First-principles data

| Compound | Case | Theory | Remark | Zn 2p binding energy relative to the average for zinc in the defect-free film [eV] |
|---|---|---|---|---|
| amorphous oxide with a metal composition of In:Ga:Zn = 5:1:6 | Zn atom (neighbours O at 1.84, 1.88 and 1.89 Å; nearest metal Zn at 2.94 Å; 2.34 Å from the defect) at an O vacancy (charge +2; the missing O was bonded to 1 In and 3 Zn; nearest metals Zn at 2.2 Å, In at 2.3 Å, Zn at 2.3 Å, Zn at 2.9 Å and Zn at 3.7 Å) | r²SCAN ΔSCF | not checked against measurements; a learned potential made the glass; includes a lasting rearrangement of the glass; without the cell's charged background, about 0.2 eV higher per unit of positive charge | 0.94 |
| amorphous gallium zinc oxide with an atomic Ga:Zn ratio of 1:2 | Zn atom (neighbours O at 1.90, 1.95, 2.01 and 2.11 Å; nearest metal Zn at 3.18 Å; 3.47 Å from the defect) at interstitial H (charge +1; as a hydroxyl; nearest metals Ga at 2.5 Å, Zn at 2.5 Å, Zn at 2.8 Å, Ga at 3.0 Å and Zn at 3.3 Å) | HSE06 ΔSCF on r²SCAN geometries | not checked against measurements; a learned potential made the glass; includes a lasting rearrangement of the glass; without the cell's charged background, about 0.2 eV higher per unit of positive charge | -0.16 |
| amorphous oxide with a metal composition of In:Ga:Zn = 1:1:2 | Zn atom (with a share of the trapped electrons; neighbours O at 1.98, 2.00 and 2.22 Å; nearest metal In at 2.67 Å; 1.42 Å from the defect) at an O vacancy with one H 3.7 Å away (charge -1; as H on metal; the missing O was bonded to 2 Ga and 1 Zn; the metals nearest to the vacant site are Zn at 1.4 Å, In at 1.9 Å, Zn at 2.3 Å, Ga at 3.0 Å and Zn at 3.3 Å) | HSE06 ΔSCF on r²SCAN geometries | not checked against measurements; a learned potential made the glass; metals trap two of the electrons, and in HSE06 such forms are almost never as stable as charge +1; without the cell's charged background, about 0.2 eV higher per unit of positive charge | 0.16 |
| amorphous oxide with a metal composition of In:Ga:Zn = 1:3:6 | Zn atom (neighbours O at 1.93, 1.98 and 2.00 Å; H at 1.62 Å; nearest metal Zn at 2.72 Å; 1.62 Å from the defect) at an O vacancy holding one H (charge -1; as H on metal; the missing O was bonded to 1 Ga and 3 Zn; nearest metals Zn at 1.9 Å, Zn at 2.0 Å, Ga at 2.1 Å, Zn at 2.7 Å and Ga at 2.8 Å) | LAK ΔSCF on r²SCAN geometries | not checked against measurements; a learned potential made the glass; metals trap two of the electrons, and in HSE06 such forms are almost never as stable as charge +1; without the cell's charged background, about 0.2 eV higher per unit of positive charge | 0.07 |